According to r2SCAN+rVV10, the reaction O-Hf(OEt)3* → O-HfH(OEt)2* + MeCH=O (β-hydride elimination; following O-H* + Hf(OEt)4 → O-Hf(OEt)3* + EtOH; the grafted Hf is bonded to one O and one OH of the surface) on α-cristobalite SiO2(101) with single silanols (one OH per surface Si) at 4.9 per nm² (1.63 nm² supercell) (remark: the saddle may be that of another motion) has a ZPE correction to the barrier of -0.16 eV.

At the r2SCAN+rVV10 level, the reaction Cl* + H* → HCl(g) (recombinative desorption) at neighbouring atoms of two dimers in one row (Si-Cl and Si-H) on otherwise H-covered Si(001)-2×1 under +1.5% in-plane strain (2.44 nm² supercell) shows a ZPE correction to the barrier of -0.08 eV and a ΔZPE of reaction (to separated products) of -0.08 eV.